Within DFT-r2SCAN, a neutral oxygen-site vacancy in nickel cobalt oxide (Ni2Co3O8) in #12 is found to have a change of the net moment by a vacancy of 2.31 μB. A neutral tin-site vacancy in intermetallic HoPdSn in #62 was studied in DFT-r2SCAN (remark: 4f moments left out), where its change of the net moment by a vacancy equals 0.00 μB. A neutral C vacancy in HfNbC2 in R3m was studied in DFT-r2SCAN, where its change of the net moment by a vacancy equals 0.00 μB. Within r2SCAN+rVV10, a neutral iodine-site vacancy in silver indium iodide (Ag3InI6) in #5 is found to have a change of the net moment by a vacancy of 1 μB. A neutral oxygen-site vacancy in InAsO4 (indium arsenate) in #63 was studied in DFT-HSE06, where its change of the net moment by a vacancy equals 0.00 μB. A neutral aluminum-site vacancy in intermetallic Hf6Rh7Al16 in #225 was studied in DFT-r2SCAN, where its change of the net moment by a vacancy equals 0.00 μB. A neutral Te vacancy in stannite Cu2ZnSiTe4 in I-42m was studied in r2SCAN+rVV10, where its change of the net moment by a vacancy equals 0.00 μB. Within DFT-r2SCAN, a neutral antimony-site vacancy in lanthanum palladium antimonide (LaPd4Sb2) in #136 is found to have a change of the net moment by a vacancy of 0.00 μB.